First-principles data

At the rev-vdW-DF2 level, a supported Re_2 cluster on a single layer of WSe2 (not reacted with the substrate) (remark: the same calculation in r2SCAN+rVV10 missed its lab check; rests on an intact structure that is metastable against reacting with the surface) shows an energy of the heaped or upright form less the flat-lying form of -0.55 eV.
According to RPBE, the IrO2(110)-supported Ir_3 cluster (bare support) (not reacted with the substrate) (remark: the same calculation in r2SCAN+rVV10 missed its lab check; the thin slab distorts) has an energy of the heaped or upright form less the flat-lying form of -0.02 eV.